DFT results

Q: What does r2SCAN meta-GGA give for LaPtCuSn2 in #119?
A: The DOS at EF is 0.38 per eV per atom.

Q: What does r2SCAN+rVV10 give for La4PTe2Se in #10?
A: The density of states at the Fermi level with spin-orbit coupling is 0.45 per eV per atom.

Task: estimate the r2SCAN+rVV10 result for Y8As3Te4Se in #166.
Answer: formation enthalpy -1.79 eV per atom

Task: estimate the r2SCAN+rVV10 result for C32H24Br4N8O10Zn in #2.
Answer: mean atomic volume 10.5 Å³ per atom